Calculated properties

GGA-PBEsol predicts that PtTiO$_{4}$ (I4$_{1}$md) has a Debye temperature Θ$_{D}$ from the average sound velocity of 484.2 K. GGA-PBEsol gives Sc5ZrRu6 (Immm) a Debye temperature Θ$_{D}$ from the average sound velocity of 381.6 K. HSE gives ZrCu$_{3}$NaTe$_{2}$S$_{2}$ (Cmm2) a Debye temperature Θ$_{D}$ from the average sound velocity of 201.1 K. MACE-MPA-0 (machine-learned potential) predicts that ordered Zr$_{2}$ZnIn$_{0.75}$Ga$_{0.25}$ (Immm) has a Debye temperature Θ$_{D}$ from the average sound velocity of 294.1 K. r²SCAN predicts that PdRhY$_{2}$ (I4/mmm) has a Debye temperature Θ$_{D}$ from the average sound velocity of 263.6 K. r²SCAN predicts that Hf$_{3}$Co$_{2}$Ge$_{4}$ (C2/m) has a Debye temperature Θ$_{D}$ from the average sound velocity of 344.6 K. GGA-PBEsol predicts that Ga$_{3}$Cd$_{3}$V (R$\bar{3}$m) has a Debye temperature Θ$_{D}$ from the average sound velocity of 314.9 K. HSE predicts that ZrTiNi2Ge2 (P-4m2) has a Debye temperature Θ$_{D}$ from the average sound velocity of 475.5 K. DFT-LDA predicts that MgCs$_{2}$Br$_{4}$ (I4/mmm) has a Debye temperature Θ$_{D}$ from the average sound velocity of 143.2 K. PET-OMat-S (machine-learned potential) predicts that CuGaGe3 (P3121) has a Debye temperature Θ$_{D}$ from the average sound velocity of 233.5 K. SG4 predicts that Al$_{6}$Co$_{6}$VNb$_{4}$TaLi$_{6}$ (P1) has a Debye temperature Θ$_{D}$ from the average sound velocity of 524.6 K. GGA-PBEsol gives GaLuC (P2$_{1}$/m) a Debye temperature Θ$_{D}$ from the average sound velocity of 403.2 K. MACE-MPA-0 (machine-learned potential) gives ZrMgLi$_{2}$Se$_{4}$ (P2/m) a Debye temperature Θ$_{D}$ from the average sound velocity of 294.4 K. WC gives Mg2SeS (P-4m2) a Debye temperature Θ$_{D}$ from the average sound velocity of 281.6 K. AM05 gives Ni$_{2}$W (P6/mmm) a Debye temperature Θ$_{D}$ from the average sound velocity of 415.2 K. Stillinger-Weber (force field) gives ZnHg3S4 (P63mc) a Debye temperature Θ$_{D}$ from the average sound velocity of 206.6 K. GGA-PBEsol gives Ir$_{2}$TaTi (P4/mmm) a Debye temperature Θ$_{D}$ from the average sound velocity of 342.2 K. GGA-PBEsol gives SnIn$_{3}$Ni$_{2}$ (Pn$\bar{3}$m) a Debye temperature Θ$_{D}$ from the average sound velocity of 287.2 K. GGA-PBEsol predicts that InMnTi$_{2}$ (P4/mmm) has a Debye temperature Θ$_{D}$ from the average sound velocity of 366.5 K. SevenNet-0+D3(BJ) (machine-learned potential) predicts that ordered In$_{0.8}$Al$_{0.2}$As$_{0.2}$Sb$_{0.8}$ (Imm2) has a Debye temperature Θ$_{D}$ from the average sound velocity of 157.8 K. PET-MAD-S 1.6 (machine-learned potential) predicts that LuYSi$_{2}$ (Pm) has a Debye temperature Θ$_{D}$ from the average sound velocity of 366.4 K. AM05 gives ordered Ba$_{0.5}$Sr$_{0.5}$Ca$_{2}$PSb (I4mm) a Debye temperature Θ$_{D}$ from the average sound velocity of 186.7 K. GGA-PBEsol gives AlTi$_{4}$Sb (C2/m) a Debye temperature Θ$_{D}$ from the average sound velocity of 443.0 K. PET-OMat-S (machine-learned potential) gives NiRu$_{3}$Zr$_{2}$SiGe$_{2}$ (Pm) a Debye temperature Θ$_{D}$ from the average sound velocity of 376.9 K.